According to r2SCAN+rVV10, Cs2SbI5 (I4mm) has an average Bader charge of Cs of 0.84 e, an average Bader charge of Sb of 1.01 e and an average Bader charge of I of -0.54 e. At the r2SCAN level, tetragonal Pd$_5$AlSe (No. 123) shows an average Bader charge of Pd of -0.31 e, an average Bader charge of Al of 1.79 e and an average Bader charge of Se of -0.24 e. According to r2SCAN, tetragonal W$_2$MoMn$_5$B$_2$ (No. 127) has an average Bader charge of W of 0.44 e, an average Bader charge of Mo of 0.08 e, an average Bader charge of Mn of 0.21 e and an average Bader charge of B of -1.00 e. At the r2SCAN level, rhombohedral BaAg$_2$Al (No. 166) shows an average Bader charge of Ba of 1.25 e, an average Bader charge of Ag of -0.98 e and an average Bader charge of Al of 0.70 e.